Calculated properties

GaN(000-1) contacted by ScPd by DFT (r2SCAN) -> specific interface energy γi 0.35 J/m^2
SrSi on Si(111), with segregated F by DFT (r2SCAN) -> specific interface energy γi -1.19 J/m^2
ScNi on β-Ga2O3(-201) by DFT (r2SCAN) -> specific interface energy γi -4.54 J/m^2
AlGaAs2(110) contacted by Au by DFT (r2SCAN) -> specific interface energy γi 0.60 J/m^2
c-BN(110) contacted by YCu2 by DFT (r2SCAN) -> specific interface energy γi 2.93 J/m^2
BAs(001) contacted by TiGa3 by DFT (r2SCAN) -> specific interface energy γi 1.11 J/m^2
ZnO(000-1) contacted by Pt2Si by DFT (r2SCAN) -> specific interface energy γi 0.29 J/m^2
3C-SiC(110) contacted by TaB2 by DFT (r2SCAN) -> specific interface energy γi 2.18 J/m^2